Simulation summary

compound & case & method & remark & Bader charge of Hf (ground state) [e] & Bader charge of Hf (with the core hole, counting its charge) [e] & range of the initial-state Hf 4f7/2 shifts over the like atoms (highest less lowest) [eV] \\
\hline
pristine monoclinic HfO2(-111) & surface Hf atom (bonded to 6 O, and to N of the adsorbate; 1.1 Å below the adsorbate-free surface's top heavy atom; one of 2 alike) beside the adsorbed product of the step Hf(NMe2)3* → Hf(NMe2)2* + NMe2* (earlier: Hf(NMe2)4 dissociates at its bond to NMe2), θ = 0.76 nm⁻² & r²SCAN on r²SCAN+rVV10 geometries & the product may have lower forms & 2.62 & 2.74 & 0.12 \\